First-principles data

A neutral La vacancy in LaPtSi2 [Cmcm] (32-atom cell, from the pure elements) was studied in HSE06 (remark: doubtful: it includes the strain energy of another functional's geometry), where its defect formation enthalpy ΔHf equals 5.32 eV.

Neutral C at an interstitial site (C(i)) in Ir7Nb [Fm-3m] (32-atom cell, Ir-rich) was studied in LDA (remark: doubtful: it includes the strain energy of another functional's geometry), where its defect formation enthalpy ΔHf equals 1.52 eV.

A neutral vacancy on the Zn sublattice (V(Zn)) (site 2 of 4) in LaMg4Zn8 [C2/m] (26-atom cell, from the pure elements) was studied in vdW-DF (remark: doubtful: it includes the strain energy of another functional's geometry), where its defect formation enthalpy ΔHf equals 0.97 eV.

A neutral Y interstitial in Y8SbAs3Te4 [R-3m] (32-atom cell, from the pure elements) was studied in r2SCAN+SOC (remark: doubtful: it includes the strain energy of another functional's geometry), where its defect formation enthalpy ΔHf equals 4.75 eV.